First-principles data

orthorhombic CoCr2SeS3 (Imm2, No. 44)
functional: r2SCAN
maximum phonon frequency: 383 cm^-1
highest zone-center longitudinal optical phonon frequency: 379 cm^-1
average phonon frequency: 233 cm^-1
Debye temperature from the mean phonon frequency: 447 K
width of the widest forbidden frequency range between phonon bands: 7 cm^-1
vibrational energy at 0 K: 43.4 meV atom⁻¹